| Formula | Symmetry | System | Method | Remark | Result | expt. |
|---|---|---|---|---|---|---|
| Ca2SnO4 | Pbam | - | hybrid DFT (HSE06) | - | calculated smallest direct gap 4.608 eV | band gap 5.05 eV |
| Ag₃NiHf₂ (110) surface | P4mm, No. 99 | 9.7 Å film | hybrid DFT (HSE06) | doubtful: it includes the strain energy of another functional's geometry | surface energy 1.48 J/m² | - |
| MgPb4S2Se3 | R3m | - | HISS+SOC | - | calculated smallest direct gap 0.585 eV | - |
| CsSbF₄ | C2, No. 5 | Cl-on-F substitution (Cl_F) (1-fold site), 1 in 16 | SevenNet-0 (machine-learned potential) | - | substitution energy 1.86 eV | - |